With r2SCAN+rVV10, we obtain for the reaction Si-F + H2O → Si-OH + HF of one molecule with one Si-F bond in FSG (SiOF) with 7 at.% F (modeled as Si36F8O68) (at one 1.58 Å bond picked for a low product, with the attacked Si bonded to 1 F and 3 O, and the leaving F to 1 Si, before the molecule comes) (remark: the glass is a bond-switching model) a net Bader charge of the silicon atom under attack of 3.28 e and a Bader effective charge of the departing F atom of -0.84 e.

Calculations on an O atom (neighbours Ga at 1.85 Å (which has 3 O), Zn at 2.04 Å (5 O), Zn at 2.06 Å (4 O), Zn at 2.09 Å (4 O); 2.77 Å from the defect) at an O vacancy (charge +1; the missing O was bonded to 2 In and 1 Ga; nearest metals Ga at 1.9 Å, In at 1.9 Å, In at 2.5 Å, Zn at 3.2 Å and In at 3.5 Å) in a-InGaZnO4 at a low density of 5.53 g/cm³ with r2SCAN (remark: not checked against measurements; a learned potential made the glass; this form is never the stable one in HSE06) yield a ¹⁷O isotropic hfcc of -53.4 MHz, a smallest-magnitude ¹⁷O A-tensor principal component of -40.0 MHz, a principal ¹⁷O HFCC (middle in magnitude) of -40.3 MHz and a principal value of A(¹⁷O) with the largest magnitude of -80.1 MHz.

Calculations on CHCHCHCHCHCC* + O* → CCHCHCHCHCC* + OH* on Mo(110) with harmonic transition-state theory on rev-vdW-DF2 (remark: this method missed its lab check on barriers) yield a lg(kf/s⁻¹) at 200 °C, site-normalised, unit coverages of -2.4, a lg(kf/s⁻¹) at 300 °C, site-normalised, unit coverages of 0.2, a lg(kf/s⁻¹) at 400 °C, site-normalised, unit coverages of 2.1 and a log10 of the reverse rate constant in s⁻¹ at 300 °C, per site at unit coverages of 7.4.

With r2SCAN+rVV10, we obtain for Hf0.5Zr0.5O2 with the monoclinic P21/c structure, Lu acceptors on 6.25% of the cation sublattice, O-site vacancies (1.56%) providing charge compensation (Hf15Zr15Lu2O63 SQS supercell, one configuration, matched to the polar phase's (001) plane at -2% biaxial strain, own lowest-energy orientation) (remark: not checked against measurements) a pseudocubic short-axis length of 4.950 angstrom, an intermediate pseudocubic lattice parameter of 5.150 angstrom and a longest pseudocubic lattice parameter of 5.366 angstrom.

Calculations on (cyclopentadienyl)tris(dimethylamido)hafnium adsorbed on a full inhibitor layer of thiophene (bound by thiophene → C4H4S*; 2.7 per nm²), less one molecule per cell, on pristine W(110) (1.48 nm² supercell, gas pressure 10 Pa) with transition-state theory on rev-vdW-DF2//r2SCAN+rVV10 (remark: not checked against measurements; its electronic state is in doubt; with estimated vibrations) yield a log10 of the equilibrium fractional coverage by the intact molecule at 250 °C, ignoring reactions of -7.5.

With optB88-vdW//rev-vdW-DF2, we obtain for *SiH3N(C(CH3)(NCH3))(CH3) → *SiH2N(C(CH3)(NCH3))(CH3) + *H over Cu(111) (remark: not checked against measurements) a reaction energy with each species adsorbed separately of -0.68 eV.

With r2SCAN, we obtain for an O atom (bonded to 2 Ga and 1 Zn; 3.82 Å from the defect) (the higher in shift of 2 such) at interstitial H (charge +1; as a hydroxyl; nearest metals Zn at 2.3 Å, Zn at 2.5 Å, Zn at 2.5 Å, In at 2.6 Å and Ga at 2.7 Å) in amorphous InGaZnO_x (In/Ga/Zn molar ratio 1/1/4) (remark: not checked against measurements; a learned potential made the glass; without the cell's charged background, about 0.2 eV higher per unit of positive charge; with the core hole its sign may differ) an initial-state O 1s core-level shift (CLS) from the mean O binding energy in the defect-free film of 0.38 eV and an O 1s BE shift (initial state only, same atom, defective minus pristine) of 0.10 eV.

With ωB97M-V//ωB97X-D3(BJ), we obtain for gaseous Ir(CO) (name: carbonyliridium) (remark: not checked against measurements) a vertical ionization energy of 8.54 eV and an adiabatic ionization energy (AIE) of 8.41 eV.

With LDA on r2SCAN geometries, we obtain for slip along [001] on the (110) plane of ruthenium monoaluminide (#221) (compressed by 3% perpendicular to the plane, with the work term for that constant stress included) (remark: not checked against measurements; the true top may lie between two points) an unstable SFE with both in-plane and out-of-plane relaxation of 1253 mJ/m².

With optB88-vdW//rev-vdW-DF2, we obtain for SiCl adlayer on the Co/Si-terminated CoSi2(110) surface (1.21 nm² surface supercell) (remark: not checked against measurements) a ΔEf per adsorbate at θ = 0.8 nm⁻² (ref. SiH4(g), HCl(g), H2(g)) of -1.58 eV, a ΔEf per adsorbate at θ = 6.6 nm⁻² (ref. SiH4(g), HCl(g), H2(g)) of -1.65 eV, a ΔEf per adsorbate at θ = 7.4 nm⁻² (ref. SiH4(g), HCl(g), H2(g)) of -1.62 eV and a ΔEf per adsorbate at θ = 9.9 nm⁻² (ref. SiH4(g), HCl(g), H2(g)) of -1.44 eV.

Calculations on gaseous SbCl2(SH)⁺ (doublet, cation of: dichloro(sulfanyl)antimony) with ωB97X-D3(BJ) yield a max. Hirshfeld spin on any one Cl atom of 0.23 and a Hirshfeld spin population on the sulfanyl ligand of 0.77.

With transition-state theory on r2SCAN+rVV10, we obtain for the reaction Si-O + H2 → Si-H + H-O of one molecule with one Si-O bond in glassy SiO2 (for one 1.62 Å Si–O bond chosen for its low-energy transition state, attacked Si coordinated by 4 O, leaving O by 2 Si, Si–O–Si angle 132°) (remark: not checked against measurements; a learned potential made the glass; no tunnelling or back reaction) a log10 of the attempt frequency in s⁻¹ at 900 °C, including the zero-point energy factor of 10.8.

Calculations on Ti occupying a single Si vacancy 2.6 Å below the MnP-type RhSi(011) surface with Si termination (shortest axis b, longest axis c) with BEEF-vdW on rescaled rev-vdW-DF2 geometries (remark: the same calculation in rev-vdW-DF2 missed its lab check on pure metals) yield an energy to replace one silicon atom with titanium using the elemental solids as reservoirs of 0.33 eV and an energy of segregation from the corresponding site 4.2 Å deep to this site (negative if favorable) of -0.75 eV.

Calculations on t-Hf0.5Zr0.5O2:Sb (P42/nmc) with 6.25% Sb on the cation sublattice and 1.56% charge-compensating V_O on the O sublattice (relaxed lattice parameters and positions (zero stress), one Hf15Zr15Sb2O63 SQS, no configurational averaging) with HSE06 on r2SCAN+rVV10 geometries (remark: not checked against measurements; the tetragonal cell is distorted, and is tetragonal only on average) yield a highest occupied state relative to that of the ferroelectric Pca2_1 phase (anion alignment) of -0.33 eV and a CBM relative to the polar Pca21 phase's CBM, anion-aligned of 0.46 eV.

With HSE06, we obtain for silicon-site zinc in beta-trisilicon tetranitride (q = -2) (remark: its small supercell probably lowers the symmetry) an on-site force constant of Zn along the softest direction of 13.8 eV/Å², a Zn self-force constant in the principal direction of intermediate stiffness of 15.6 eV/Å² and a largest eigenvalue of the on-site force-constant matrix of Zn of 18.6 eV/Å².

Calculations on an O atom (bonded to 2 In and 2 Zn; 3.89 Å from the defect) at an O vacancy (charge +2; the missing O was bonded to 3 In; nearest metals In at 2.1 Å, In at 2.2 Å, In at 2.3 Å, In at 3.2 Å and In at 3.3 Å) in amorphous InGaZnO_x (In/Ga/Zn molar ratio 3/1/1) with r2SCAN (remark: not checked against measurements; a learned potential made the glass; without the cell's charged background, about 0.2 eV higher per unit of positive charge; with the core hole its sign may differ) yield an initial-state O 1s core-level shift (CLS) from the mean O binding energy in the defect-free film of 0.21 eV and an O 1s BE shift (initial state only, same atom, defective minus pristine) of 0.07 eV.

With PBEsol + Boltzmann transport with a constant mean free path, we obtain for Rh3LaB2 (#191) (cell and coordinates from the r²SCAN meta-GGA) (remark: not checked against measurements) a Δρ⊥/ρ0 (orbital, averaged over three axes, Bλ = 100 T·nm) of 0.87 %, a Δρ⊥/ρ0 (orbital, averaged over three axes, Bλ = 1000 T·nm) of 37 %, a longitudinal Lorentz-force magnetoresistance Δρ/ρ0 (three-axis mean, B × mean free path = 100 T nm) of 0.39 % and a longitudinal Lorentz-force magnetoresistance Δρ/ρ0 (three-axis mean, B × mean free path = 1000 T nm) of 11 %.

With TASK, we obtain for V_O with 2 added H near the a-HfO2/a-InGa3Zn2O8 interface (d_int = 1.0 Å (in a-HfO2, from interface #1)) (remark: one site in one model; one charge is only metastable; the same calculation in HSE06 missed its lab check) an ε(+2/0) − E_VBM, a-InGa3Zn2O8 of 2.81 eV.

Calculations on a rearranged form of amorphous Al2O3 with F, after adsorbing 1.8 HF per nm² (1.11 nm² cell) with rev-vdW-DF2//r2SCAN+rVV10 (remark: a rebuilt layer, which a real surface needn't reach; one patch of a glass that a learned potential made) yield an E_vac(modified) − E_vac(unmodified), each relative to the potential deep in the slab of -0.34 eV.

With r2SCAN+rVV10, we obtain for the 180° domain boundary on (10-10) in wurtzite Al0.926Ca0.037Si0.037N (zigzag IDB*, single disorder realization, 216 sites) an Al mean bond length (domain interior) of 1.894 angstrom, a Ca mean bond length (domain interior) of 2.208 angstrom, a Si mean bond length (domain interior) of 1.780 angstrom, a lav(Al), domain wall of 1.889 angstrom, a lav(Ca), domain wall of 2.221 angstrom and a lav(Si), domain wall of 1.774 angstrom.

Calculations on the process CuH(g) + e⁻ → Cu(g) + H⁺(g) + 2e⁻ with r2SCAN-D4//ωB97X-D3(BJ) (remark: not checked against measurements) yield a 0 K thermochemical limit for the reaction of 16.40 eV.

Calculations on a C atom (in CH3; bonded to 3 H, and to Ge of the surface) of reacted AlMe2Cl (split into CH3AlCl (on Ge) and CH3 (on Ge)) on bare Ge(100) slab with p(2×2) dimer buckling (adsorbed at an areal density of 0.78/nm²) with r2SCAN on r2SCAN+rVV10 geometries (remark: other products may be lower) yield a Bader charge on C in the ground state of -0.30 e, a QTAIM charge of C in the presence of the core hole, including the hole's charge of -1.21 e and an increase in the adsorbate's Bader electron population with the core hole (an overestimate of the charge transfer) of 0.45.

Calculations on the band of the rock of SiH3 bonded to Ge (4 modes per cell) at the reacting site after the step Si2H6(g) → SiH3* + SiH3* (at two bonded surface atoms (bare Ge and bare Ge)) on otherwise hydrogen-covered silicon (110) face (1.3 nm² supercell) with PBEsol (remark: the product may have lower forms) yield a mean harmonic wavenumber weighted by IR intensity of 476 1/cm.

Calculations on HCOOH* on Cl-precovered Rh(111), 6.0 Cl nm⁻² (1.01 nm² surface supercell) with rev-vdW-DF2 (remark: this method missed its lab check on clean surfaces; an adsorbed state may be short-lived) yield a change in adsorption energy relative to the clean surface (positive = weaker binding) of 0.04 eV.